crystal	space group	theory	remark	formation enthalpy [eV per atom]	experiment
Li2CdSnPb2	R3m	DFT (PBE)	-	-0.13	-
BiSbS4	P-6m2, No. 187	MACE-MPA-0 (machine-learned potential)	doubtful: it includes the strain energy of another functional's geometry	0.14	-
PbHgSSe	R3m	WC	-	-0.33	-
V2W2CN3	Pmm2, No. 25	PW91	-	-0.69	-
α-quartz SiO2	-	PBE+D3	doubtful: it includes the strain energy of another functional's geometry	-2.84	formation enthalpy = -911.5 kJ/mol (low-temperature quartz, 298 K)
Cu2AuSn	F-43m, No. 216	PET-OMat-S (machine-learned potential)	-	0.05	-
SrCu3AuSb2	R3m	DFT (PBEsol)	-	-0.25	-
Hf3V2Se10	P-3m1, No. 164	PBE+D3(BJ)	-	-1.03	-
Zn2Al2S5	P-3m1	DFT-LDA	-	-0.93	-
Sc2AsN	Cm, No. 8	DFT (PBEsol)	-	-1.38	-
Ca2Mg4AsBi3	Cm, No. 8	SCAN	doubtful: it includes the strain energy of another functional's geometry	-0.71	-
ordered Ta0.5Nb0.5N	Pmm2, No. 25	PET-MAD-S 1.6 (machine-learned potential)	-	-1.36	-